r²SCAN run on amorphous In-Ga-Zn oxide (In:Ga:Zn = 2:1:1), O atom (bonded to 3 In and 1 Ga; 3.28 Å from the defect) at an O vacancy (charge 0; the missing O was bonded to 3 In; nearest metals In at 1.7 Å, In at 1.9 Å, In at 2.3 Å, In at 3.1 Å and Ga at 3.3 Å) (remark: such values missed their lab check; a learned potential made the glass) finished: nuclear quadrupole coupling constant C_Q of ¹⁷O = -2.00 MHz, asymmetry parameter of the nuclear quadrupole interaction = 0.85
vdW-DF2 run on HNMe2 adsorbed on bare RuAl(110), coverage 1.00 per nm², intact (remark: the same calculation in r2SCAN+rVV10 missed its lab check) finished: adsorption energy, negative when adsorption is favourable = -0.94 eV
HSE06 on r2SCAN geometries run on ZnO (space group P6_3mc) doped with 8.8×10²⁰ cm⁻³ of Hf replacing 2.08% of the Zn atoms, periodic array of neutral dopants, at the undoped r2SCAN lattice, no spin-orbit coupling (remark: this method missed its lab check) finished: calculated shift in bandgap energy from the undoped to the doped crystal (host-like band edges) = -0.189 eV
ωB97M(2)//PBE0-D3(BJ) run on gas-phase reaction CoCp(CO)(PH3) → CoCp(PH3) + CO (remark: this method missed its lab check; far from the other functionals) finished: bond dissociation enthalpy (BDE) at 298 K = 305.9 kJ mol⁻¹
transition-state theory on rev-vdW-DF2//r2SCAN+rVV10 run on otherwise H-covered Si(110), reaction GeCl2(g) → GeCl2* (addition to dangling bonds; the Ge atom bridges the two sites) at two bonded surface atoms (bare Ge and bare Ge), 1.25 nm² cell (remark: r2SCAN+rVV10 missed its lab check on barriers; a barrierless path may exist) finished: log rate (base 10, s⁻¹ per free site) with the gas at 1 Torr as the initial state, at 400 °C = 4.5, log rate (base 10, s⁻¹ per free site) with the gas at 1 Torr as the initial state, at 600 °C = 3.8, log rate (base 10, s⁻¹ per free site) with the gas at 1 Torr as the initial state, at 800 °C = 3.4, log rate (base 10, s⁻¹ per free site) with the gas at 1 Torr as the initial state, at 1000 °C = 3.2, lg(k/s⁻¹), adsorbed state → TS, at 400 °C = 10.7, lg(k/s⁻¹), adsorbed state → TS, at 600 °C = 11.0
transition-state theory on HSE06-D3(BJ)//r2SCAN+rVV10 run on amorphous Al2O3 with 7.2 OH/nm², reaction O-H* + PCl3 → O-PCl2* + HCl, 1.11 nm² cell, gas at 10 Pa (remark: r2SCAN+rVV10 missed its lab check on sticking probabilities; a lower path may exist; includes a surface proton's move; one patch of a glass that a learned potential made; other bonds change too; the slab has a lower form) finished: log10 of the net rate per site in s⁻¹ at 150 °C, ignoring competing reactions = -1.6, log10 of the net rate per site in s⁻¹ at 250 °C, ignoring competing reactions = -1.5, log10 of the net rate per site in s⁻¹ at 350 °C, ignoring competing reactions = -1.4, log10 of the net rate per site in s⁻¹ at 450 °C, ignoring competing reactions = -1.3
PBEsol run on Ni2Al3 (P-3m1), Mg on Ni's site (remark: not checked against measurements) finished: defect formation energy relative to the lowest-energy Mg site at the Ni-rich limit where a native defect becomes spontaneous = 1.41 eV, defect formation energy relative to the lowest-energy Mg site at the Al-rich limit where a native defect becomes spontaneous = 0.28 eV, formation energy relative to the most stable Mg site, at the midpoint of the chemical potential range = 0.74 eV
transition-state theory with Eckart tunneling on ωB97M-V//ωB97X-D3(BJ) run on protolytic cleavage of a ligand from WF6 by HN(CH3)2 yielding W(N(CH3)2)F5 and HF in the gas phase (remark: this method missed its lab check on rates) finished: log10(k∞/cm³ molecule⁻¹ s⁻¹) at 100 °C = -26.6, log10(k∞/cm³ molecule⁻¹ s⁻¹) at 200 °C = -24.0, log10(k∞/cm³ molecule⁻¹ s⁻¹) at 300 °C = -22.3, log10(k∞/cm³ molecule⁻¹ s⁻¹) at 400 °C = -21.1
r2SCAN+rVV10 run on isolated slab with 4 metal-atom layers built from bulk ferroelectric Pca21 ZrO2 in the (101) orientation, polar axis c, with 3 H2O taken up on each face and 1 × (H⁺ taken off on the positive face and H⁺ added on the negative face) per 37 Å² cell (remark: not checked against measurements) finished: normalised mid-film polar displacement δ/δ_bulk along the bulk displacement direction = 117 %, size of the in-plane polar shift between the cation and anion sublattices in the middle of the film = 0.241 angstrom, polar displacement of cations relative to anions at the film center, toward the positive surface = 0.236 angstrom
harmonic transition-state theory on optB88-vdW//rev-vdW-DF2 run on Ru–CH2C(CH)CH2 bond cleavage in adsorbed Ru(CH2C(CH)CH2) on Ru(0001), with both fragments staying adsorbed (remark: the same calculation in rev-vdW-DF2 missed its lab check on barriers) finished: log10 of the forward rate constant in s⁻¹ at 200 °C = 5.6, log10 of the forward rate constant in s⁻¹ at 300 °C = 6.9, log10 of the forward rate constant in s⁻¹ at 400 °C = 7.9, log₁₀(k_−1/s⁻¹), reverse step, per site with θ = 1 for each reacting adsorbate, T = 300 °C = 9.2
r2SCAN+rVV10 run on N2O on hydroxylated β-Ga2O3(010) carrying 5.8 on-top and 5.8 bridging OH groups per square nanometre, coverage 0.73 per nm², intact (remark: not checked against measurements) finished: adsorption energy, negative when adsorption is favourable = -0.41 eV
DD-PBE0 on HSE06 geometries run on wurtzite ZnO (P63mc), Au on Zn's site, charge +2, spin 1/2, about Cs symmetry, nucleus: O with 3 Zn at 2.01 to 2.03 Å and 1 Au at 2.31 Å, with the most spin finished: isotropic ¹⁷O HFCC = -59.6 MHz, uniaxial hyperfine constant b of the oxygen-17 nucleus (A∥ = a + 2b) = -88.4 MHz, ¹⁷O NQCC = -10.1 MHz, atomic spin population (Voronoi partitioning) = 0.554 electrons
B3LYP-D4/C-PCM run on second transition state in the aqueous cleavage of the In-O bond of In(OH)2(H2O)-OZn(OH)(H2O)2 (a cluster model of an oxide of In, Ga, Zn or Sn, such as IGZO or ITO) by H2O2 (keeping its O-O bond), 3 further explicit waters, etchant at 1 mol/L, a path on which the metal first binds the new group; at this point: H transfer finished: In(central)–O(leaving) bond length = 2.174 angstrom, absolute value of the imaginary frequency = 698 cm^-1
r2SCAN+rVV10 run on Si(110), with one H on each top Si atom, reaction Si-H* + SiHCl3 → Si-SiCl3* + H2, 1.25 nm² cell finished: length of the new Si-Si bond in the product = 2.36 Å
ωB97M-V//ωB97X-D3(BJ) run on gas-phase unimolecular decomposition of the ScCl3(CO) cation to ScCl2(CO) + Cl⁺ (remark: not checked against measurements) finished: ΔE_diss(0 K) = 7.15 eV
r²SCAN run on InGaZnO4 in a low-density amorphous state at 5.24 g/cm³, Zn atom (bonded to 3 O; 3.97 Å from the defect) at an O vacancy holding two H (charge 0; as two H on metals; the missing O was bonded to 2 Ga and 1 Zn; nearest metals Zn at 1.7 Å, Ga at 2.0 Å, Ga at 2.7 Å, Zn at 2.8 Å and Zn at 3.5 Å) (remark: not checked against measurements; a learned potential made the glass; includes a lasting rearrangement of the glass; with the core hole its sign may differ) finished: ΔEB(Zn 1s, initial state) with respect to the pristine-film Zn average = 0.05 eV, initial-state Zn 1s core-level binding energy shift relative to the same atom in the defect-free structure = -0.08 eV